DFT results

## hexagonal GeSb₄Te₇, -0.8% biaxial strain in the (0001) plane
rVV10 results
remark: without LO-TO splitting
ω_max(Γ): 161 cm^-1